First-principles data

uranium(IV) oxide (UO2) in Fm-3m by r2SCAN+SOC -> largest atomic spin magnetic moment 1.795 μB, maximum on-site orbital magnetic moment (absolute value) 1.400 μB; vs measured: ordered moment = 1.8 μB (fluorite, for U, 0 K)
Pd7Ti3(100) in C2/m, 20.6 Å film by DFT (PBEsol) -> surface energy 2.10 J m-2